When CeAgSb$_{2}$ in #129 is calculated with r²SCAN+rVV10, the N_5d(E$_{F}$) of Ce in states/(eV·Ce atom) is 0.12, the N_4f(E$_{F}$) of Ce in states/(eV·Ce atom) is 1.75, the N_4d(E$_{F}$) of Ag in states/(eV·Ag atom) is 0.028, the N_5s(E$_{F}$) of Sb in states/(eV·Sb atom) is 0.017 and the N_5p(E$_{F}$) of Sb in states/(eV·Sb atom) is 0.19.

We ran r²SCAN on MgPdSn3 in C2/m and found that its N_4d(E$_{F}$) of Pd in states/(eV·Pd atom) is 0.13, its N_5s(E$_{F}$) of Sn in states/(eV·Sn atom) is 0.073 and its N_5p(E$_{F}$) of Sn in states/(eV·Sn atom) is 0.33.

We ran r²SCAN on SrMnAs$_{2}$ in #129 and found that its N_4d(E$_{F}$) of Sr in states/(eV·Sr atom) is 0.21, its N_3d(E$_{F}$) of Mn in states/(eV·Mn atom) is 0.016, its N_4s(E$_{F}$) of As in states/(eV·As atom) is 0.008 and its N_4p(E$_{F}$) of As in states/(eV·As atom) is 0.21.

We ran r²SCAN+rVV10 on FrAmSe$_{4}$ in #125 and found that its N_6d(E$_{F}$) of Am in states/(eV·Am atom) is 0.10, its N_5f(E$_{F}$) of Am in states/(eV·Am atom) is 1.55 and its N_4p(E$_{F}$) of Se in states/(eV·Se atom) is 0.16.